Simulation summary

La₈Zn₂Al (C2/m) by r²SCAN => density of states at the Fermi energy 0.95 per eV per atom